[RPBE//r2SCAN+rVV10] (100) surface of Si0.5Ge0.5 in the 2×1 reconstruction with one H at each end of every dimer, etch step (*Ge)(*Si)(*SiH)GeH + HCl(g) → (*Ge)(*SiH)GeHCl + *SiH (HCl breaking the Ge-Si back bond), Ge site, starting neighbours H 1.54 Å, Si 2.40 Å, Si 2.46 Å, Ge 2.44 Å, the 2.40 Å bond breaks, 1.22 nm² surface cell (remark: not checked against measurements; one random arrangement of the alloy): adsorption energy before reaction (negative if bound) = 0.13 eV, reaction energy (from the separated reactants to the product) = 0.41 eV
[scalar-relativistic ωB97M-V] isolated system of one neutral osmium atom and one neutral iridium atom, energies in the center-of-mass system, collision at zero impact parameter, lowest state found (remark: not checked against measurements; lacks spin-orbit coupling, which matters here): distance of closest approach (at 1 eV) = 1.801 Å, distance of closest approach (at 3 eV) = 1.733 Å, distance of closest approach (at 10 eV) = 1.604 Å, distance of closest approach (at 30 eV) = 1.436 Å, distance of closest approach (at 100 eV) = 1.217 Å
[r2SCAN+rVV10] Mg,Ta-codoped polar orthorhombic ZrO2 (Pca2₁) with 6.25% Mg and 12.5% Ta on the cation sites, unstressed, disorder represented by a single Zr26Ta4Mg2O64 quasirandom cell (remark: not checked against measurements): Hill bulk modulus = 196 GPa, Hill shear modulus = 103 GPa
[transition-state theory on r2SCAN+rVV10] α-cristobalite SiO2(101) surface with 4.9 single silanol groups/nm², reaction O-Zr(NMe2)3* + H2 → O-ZrH(NMe2)2* + HNMe2 (co-reactant's ligand exchange; following O-H* + Zr(NMe2)4 → O-Zr(NMe2)3* + HNMe2; the grafted Zr is bonded to one O and one OH of the surface), 1.63 nm² supercell (remark: this method missed its lab check on barriers; the products lie above the transition state; the starting surface has a lower form): log10 of the rate of crossing the barrier in s⁻¹ (from the gas at 1 Torr, per free site, 100 °C) = -7.0, log10 of the rate of crossing the barrier in s⁻¹ (from the gas at 1 Torr, per free site, 200 °C) = -4.7, log10 of the rate of crossing the barrier in s⁻¹ (from the gas at 1 Torr, per free site, 300 °C) = -3.2, log10 of the rate of crossing the barrier in s⁻¹ (from the gas at 1 Torr, per free site, 400 °C) = -2.1
[HSE06 ΔSCF on r2SCAN+rVV10 geometries] hydroxylated hexagonal La2O3(0001) with a surface OH concentration of 10.0 × 10¹⁴ cm⁻², N atom (bonded to 2 H and C, and to La of the surface; donating 2 H bonds to O) of intact adsorbed aniline, surface coverage 0.83 nm⁻² (remark: not checked against measurements; one of several forms of this termination; the surface is metastable, as it has a lower form; a bond of the surface opens; a little less sure, as it converged slowly): core-level N 1s binding-energy shift (relative to N bonded to 2 H and C in gaseous aniline) = -1.97 eV
[PW6B95-D3(BJ)//ωB97X-D3(BJ)] homogeneous gas reaction in which AlH(C2H5)2 and SiH4 swap ligands to yield AlH2(C2H5) and SiH3CH2CH3 (remark: not checked against measurements): activation enthalpy at 298 K (from separated reactants, singlet path) = 72.9 kJ/mol
[r2SCAN molecular dynamics] F-modified TiN(100) (N → 3 F, 1.4 per nm²), initially bare, recoil ejection of TiF2 from the surface, 9.158 eV recoil along the outward surface normal applied to TiF2 as a unit, bridging ligands included, 4 Ti-N and 4 F-Ti surface bonds, Ti 1.79 Å beneath the topmost atom, 0.71 nm² supercell, T = 0 K, single MD trajectory: kinetic energy of the TiF2 along the normal (at 13.09 fs) = 7.99 eV, kinetic energy of the TiF2 along the normal (at 23.87 fs) = 6.32 eV, kinetic energy of the TiF2 along the normal (at 40.28 fs) = 3.94 eV, kinetic energy of the TiF2 along the normal (at 59.06 fs) = 2.52 eV, kinetic energy of the TiF2 along the normal (at 81.52 fs) = 1.79 eV, kinetic energy of the TiF2 along the normal (at 106.78 fs) = 1.29 eV
[DFT (PBEsol)] beryllium and hafnium co-doped AlN, rocksalt phase, at 12.5% and 12.5% of the cation sites, respectively, unstressed, disorder represented by a single Al36Be6Hf6N48 quasirandom cell (remark: not checked against measurements): lattice constant a = 4.125 Å
[DFT (r2SCAN)] amorphous In-Ga-Zn oxide (In:Ga:Zn = 1:3:6), Zn atom (bonded to 3 O; to 4 O without the defect; 3.70 Å from the defect) at an O vacancy (charge 0; the missing O was bonded to 2 Ga and 1 Zn; nearest metals Ga at 1.5 Å, Ga at 1.6 Å, Zn at 2.4 Å, Ga at 3.3 Å and Zn at 3.5 Å) (remark: such values missed their lab check; a learned potential made the glass): quadrupole coupling C_Q of ⁶⁷Zn = 54.1 MHz, field-gradient asymmetry η = 0.37
[HSE06 (partly with r2SCAN force constants) + T-matrix and Boltzmann transport] germanium (Ge), interstitial platinum atom, uncharged (remark: the same calculation in r2SCAN missed its lab check; from a small supercell, whose images affect the defect strongly; rough, as an atom is too loosely held to be harmonic): lattice thermal conductivity at 300 K (1e17 defects/cm³) = 66.1 W/(m K), lattice thermal conductivity at 300 K (1e18 defects/cm³) = 63.2 W/(m K), lattice thermal conductivity at 300 K (1e19 defects/cm³) = 52.5 W/(m K), lattice thermal conductivity at 300 K (1e20 defects/cm³) = 29.4 W/(m K), lattice thermal conductivity at 300 K (1e21 defects/cm³) = 10.3 W/(m K)
[hybrid DFT (HSE06)] an Al vacancy near the interface of SiO2 on the polar faces of Al0.25Ga0.75N, 5.8 Å into the Al0.25Ga0.75N from interface 1, the metal face, (0001), of Al0.25Ga0.75N against SiO2, at a site bonded to 4 N (remark: one site in one model; the defect moves or rebonds away from this site): net spin moment (charge state +3) = 0.00 μB, shortest distance across the vacancy, N-N (charge state +3) = 1.26 Å
[LAK on r2SCAN geometries] amorphous Ga2O3, O atom (bonded to 3 Ga; 2.78 Å from the defect) at interstitial H (charge -1; as a hydroxyl; nearest metals Ga at 2.4 Å, Ga at 2.5 Å, Ga at 2.7 Å, Ga at 2.7 Å and Ga at 2.8 Å) (remark: such values missed their lab check; a learned potential made the glass; metals trap two of the electrons): quadrupole coupling C_Q of ¹⁷O = 5.19 MHz
[optB88-vdW//rev-vdW-DF2] splitting of surface-bound PF into adsorbed fluorine and phosphorus atoms on Al-terminated NiAl(100) (remark: not checked against measurements): reaction energy (each species adsorbed separately) = -1.97 eV
[DLPNO-CCSD(T)/CBS//B3LYP-D4 plus ωB97M-V/SMD solvation] process H2O + Si(OH)3(PH2) → Si(OH)4 + PH3 in the aqueous phase, non-ionized species at 1 mol·L⁻¹ in pure water, solvent not modeled explicitly (remark: checked against only a few measurements): Gibbs energy of reaction at 25 °C = -95.8 kJ/mol
[DFT-LDA] Na-B co-doped wurtzite ZnO with 25% Na and 25% B on the cation sites, stress-free, Zn24Na12B12O48 SQS supercell, one configuration, monodomain (remark: not checked against measurements): elastic constant C11 = 136 GPa, elastic constant C12 = 80 GPa, elastic constant C13 = 67 GPa, elastic constant C33 = 117 GPa, elastic constant C44 = 27 GPa
[PBEsol on HSE06 geometries] gallium arsenide (GaAs), interstitial platinum atom, charge +1, spin 1/2, about C1 symmetry, nucleus: As with 1 Pt at 2.36 Å and 3 Ga at 2.44 to 2.75 Å, with the most spin (remark: the isotropic part lacks core polarization; in a test radical the isotropic part was over 25% off the all-electron value): isotropic ⁷⁵As hyperfine coupling a = 22.8 MHz, axial ⁷⁵As hyperfine coupling b (A∥ = a + 2b) = 101 MHz